DFT results

formula & case & method & remark & result \\
\hline
a free-standing (011) film of 6 cation layers cut from polar orthorhombic (Pca21) ZrO2 & polar axis c, 1×2 cell, with 1 × (O²⁻ added on the positive face and O²⁻ taken off on the negative face) per 76 Å² cell & r2SCAN+rVV10 & not checked against measurements; the k-mesh can miss a band edge & electron affinity from the bulk CBM at the positive polar surface 2.00 eV; E$_{vac}$ − E$_{CBM}$(bulk) at the negative polar face 1.69 eV \\
free-standing (001) slab of tetragonal (P42/nmc) HfO$_{2}$ with 6 cation layers & indexed on a 3.6 × 3.6 × 5.2 Å cell, with 2 NH3 taken up on each face per 25 Å² cell & HSE06 on r2SCAN+rVV10 geometries & not checked against measurements; it may have no barrier to the lower form; sensitive to the arrangement of H; only metastable; the k-mesh can miss a band edge & electron affinity measured from the bulk E$_{C}$ to the mean of the two surface vacuum levels -0.96 eV \\
free-standing (001) slab of polar orthorhombic (Pca21) Hf$_{0.5}$Zr$_{0.5}$O$_{2}$ with 6 cation layers & polar axis c, Hf and Zr in alternate planes, at +1.5% biaxial strain, with 1 × (OH⁻ added on the positive face and H⁺ added on the negative face) per 27 Å² cell & r2SCAN+rVV10 & not checked against measurements; sensitive to the arrangement of H; the k-mesh can miss a band edge & electron affinity from the bulk CBM at the positive polar surface 2.34 eV; E$_{vac}$ − E$_{CBM}$(bulk) at the negative polar face 1.99 eV \\